| formula | system | method | remark | result |
|---|---|---|---|---|
| Be/Si co-substituted wurtzite GaN with cation-site fractions of 16.7% Be and 16.7% Si | stress-free, one quasi-random Ga32Be8Si8N48 cell | HSE06 | this method missed its lab check | computed band gap (counting any defect levels) 3.58 eV |
| amorphous In-Ga-Zn oxide (In:Ga:Zn = 1:2:1) | O atom (neighbours Ga at 1.84 Å (which has 4 O), Ga at 1.90 Å (4 O), In at 2.13 Å (5 O); 3.38 Å from the defect) at an O vacancy holding one H (charge -1; as H on metal; the missing O was bonded to 3 In and 1 Ga; nearest metals Ga at 2.3 Å, In at 2.3 Å, In at 2.4 Å, In at 2.5 Å and Zn at 3.1 Å) | HSE06 on r2SCAN geometries | such values missed their lab check; a learned potential made the glass; it may ionize in a larger cell; metals trap two of the electrons, and in HSE06 such forms are almost never as stable as charge +1; includes a lasting rearrangement of the glass | quadrupole coupling C_Q of ¹⁷O 5.92 MHz; field-gradient asymmetry η 0.34 |